Simulation summary

In₂GaTe₂S (P4mm) by DFT-LDA → energy of formation -0.14 eV/atom
Y2CoPd3 (R-3m) by DFT (PBEsol) → energy of formation -0.62 eV/atom
ordered Al₀.₂₅Ga₀.₇₅P₀.₂₅As₀.₅Sb₀.₂₅ (P1) by DFT-LDA (remark: doubtful: it includes the strain energy of another functional's geometry) → energy of formation -0.29 eV/atom
LiCrSe₂ (R3̄m) by PET-OMat-S (machine-learned potential) → energy of formation -0.83 eV/atom